Calculated properties

With r²SCAN, we obtain for Ca3Y2O6 (space group P-3m1, trigonal) a density of 4.28 g/cm³, an energy above competing phases of 56 meV/atom and a cohesive energy of 6.33 eV/atom.

With r²SCAN, we obtain for Ti4TaO2 (space group P63/mmc, hexagonal) a density of 7.35 g/cm³, an energy above competing phases of 57 meV/atom, a cohesive energy of 6.27 eV/atom and a states at Fermi level of 0.67 per eV per atom.

Calculations on Mg2Sn5Se12 (space group P2/m) with r2SCAN+rVV10 yield a density of 5.36 g/cm³, an energy above competing phases of 31 meV/atom and a cohesive energy of 3.42 eV/atom.

Calculations on LiTeOF5 (space group P1) with r²SCAN yield a density of 3.94 g/cm³, an energy above competing phases of 25 meV/atom and a cohesive energy of 3.58 eV/atom.

Calculations on NaBi2Te4 (space group R-3m, rhombohedral) with r2SCAN+rVV10 yield a density of 6.84 g/cm³, a cohesive energy of 2.70 eV/atom and a states at Fermi level of 0.646 per eV per atom.

With r2SCAN+rVV10, we obtain for LiBi4S7 (space group P1) a density of 5.97 g/cm³, an energy above competing phases of 63 meV/atom and a cohesive energy of 3.29 eV/atom.

With r²SCAN, we obtain for CaLaAlGeO6 (space group Pc, monoclinic) a density of 5.82 g/cm³ and a cohesive energy of 6.09 eV/atom.

With r²SCAN, we obtain for Hf2NiSi4SbTe (space group Cmmm) a density of 8.05 g/cm³, an energy above competing phases of 36 meV/atom, a cohesive energy of 5.08 eV/atom and a states at Fermi level of 0.16 per eV per atom.

With r²SCAN, we obtain for Sr2P (space group R-3m, rhombohedral) a density of 2.75 g/cm³, an energy above competing phases of 44 meV/atom, a cohesive energy of 3.35 eV/atom and a states at Fermi level of 0.32 per eV per atom.

Calculations on Rb16K16NaO8Cl15 (space group P2, monoclinic) with r2SCAN+rVV10 yield a density of 2.58 g/cm³, an energy above competing phases of 43 meV/atom and a cohesive energy of 2.98 eV/atom.

Calculations on Ta2Co2AlSb (space group I-42d, tetragonal) with r2SCAN+rVV10 yield a density of 10.69 g/cm³, an energy above competing phases of 60 meV/atom and a cohesive energy of 5.88 eV/atom.

With r²SCAN, we obtain for Hf3SiO8 (space group P-43m, cubic) a density of 9.20 g/cm³, an energy above competing phases of 69 meV/atom and a cohesive energy of 7.43 eV/atom.